Within HSE06, La₃In₂(010) surface (space group #71) (11.1 Å film) is found to have an electronic density of states near the Fermi level (within about 0.2 eV) of 0.721 states/eV per atom. The (001) surface of ScRu4Sn6 (space group I-42m) (14.6 Å film) was studied in r²SCAN+D3(BJ), where its electronic density of states near the Fermi level (within about 0.2 eV) equals 0.454 states/eV per atom. Within r2SCAN, ZrPt₄Pd(010) surface (space group #63) (17.8 Å film) is found to have an electronic density of states near the Fermi level (within about 0.2 eV) of 0.665 states/eV per atom. YPdAl(001) surface (space group #62) (7.7 Å film) was studied in r2SCAN, where its electronic density of states near the Fermi level (within about 0.2 eV) equals 0.743 states/eV per atom. Within vdW-DF3-opt2, CuIn₂Sn₂(110) surface (space group #15) (11.2 Å film) (remark: doubtful) is found to have an electronic density of states near the Fermi level (within about 0.2 eV) of 0.417 states/eV per atom. Within r2SCAN, the (001) surface of LaAu4 (space group I4/mmm) (4.8 Å film) (remark: doubtful) is found to have an electronic density of states near the Fermi level (within about 0.2 eV) of 0.381 states/eV per atom. Within HSE06, a (001) film of Co2Pt (about 11 Å thick, with Fe for the outermost Co) is found to have an electronic density of states near the Fermi level (within about 0.2 eV) of 0.341 states/eV per atom and a highest spin moment of any atom of 3.439 μ_B. Within PBEsol, ScAg₃Zn₂(10-10) surface (space group #194) (11.6 Å film) is found to have an electronic density of states near the Fermi level (within about 0.2 eV) of 0.502 states/eV per atom. The (101) surface of SrCa2Au3 (space group P4/mmm) (13.8 Å film) was studied in rev-vdW-DF2, where its electronic density of states near the Fermi level (within about 0.2 eV) equals 0.677 states/eV per atom. Within HSE06, the (010) surface of LaY5Bi6 (space group C2/m) (13.4 Å film) is found to have an electronic density of states near the Fermi level (within about 0.2 eV) of 0.172 states/eV per atom. Within HSE06, Ti₈Nb(110) surface (space group #139) (18.4 Å film) is found to have an electronic density of states near the Fermi level (within about 0.2 eV) of 1.261 states/eV per atom. Within r2SCAN, Sr₂Cu(100) surface (space group #139) (9.5 Å film) is found to have an electronic density of states near the Fermi level (within about 0.2 eV) of 0.935 states/eV per atom. Within optPBE-vdW, Ta₃Pt₄(110) surface (space group #139) (9.5 Å film) is found to have an electronic density of states near the Fermi level (within about 0.2 eV) of 0.642 states/eV per atom. Within r2SCAN, a (0001)-oriented film of Mn₂Bi₃ (about 9 Å thick) is found to have an electronic density of states near the Fermi level (within about 0.2 eV) of 0.585 states/eV per atom, a spin polarization near the Fermi level of -12.36 % and a highest spin moment of any atom of 4.196 μ_B. L12 Ni₃Sn(111) surface (space group #221) (4.2 Å film) was studied in PBEsol, where its electronic density of states near the Fermi level (within about 0.2 eV) equals 1.601 states/eV per atom. Within BEEF-vdW, Sc₂IrAl(110) surface (space group #123) (4.7 Å film) is found to have an electronic density of states near the Fermi level (within about 0.2 eV) of 0.950 states/eV per atom. Within HISS, La₆ZnBi₂(10-10) surface (space group #189) (15.0 Å film) is found to have an electronic density of states near the Fermi level (within about 0.2 eV) of 1.116 states/eV per atom. Within r²SCAN+D3(BJ)+SOC, Au₃In₂Bi₂ (space group #12) is found to have an electronic density of states near the Fermi level (within about 0.2 eV) of 0.357 states/eV per atom. MgPdGa(10-10) surface (space group #189) (21.3 Å film) was studied in PBEsol, where its electronic density of states near the Fermi level (within about 0.2 eV) equals 0.355 states/eV per atom. A (100)-oriented film of TaV₅C₄ (about 12 Å thick (on the ordered crystal's own axes), with W for the outermost V) was studied in HISS+SOC, where its electronic density of states near the Fermi level (within about 0.2 eV) equals 0.345 states/eV per atom. The (001) surface of Al (space group Fm-3m) (8.0 Å film) was studied in LDA, where its electronic density of states near the Fermi level (within about 0.2 eV) equals 0.425 states/eV per atom. Ir₄Rh₅(110) surface (space group #139) (11.4 Å film) was studied in r2SCAN, where its electronic density of states near the Fermi level (within about 0.2 eV) equals 1.118 states/eV per atom. CaSc₄Zn₅(101) surface (space group #123) (9.9 Å film) was studied in mBEEF, where its electronic density of states near the Fermi level (within about 0.2 eV) equals 0.947 states/eV per atom. LaAu(001) surface (space group #62) (8.9 Å film) was studied in r2SCAN, where its electronic density of states near the Fermi level (within about 0.2 eV) equals 0.966 states/eV per atom.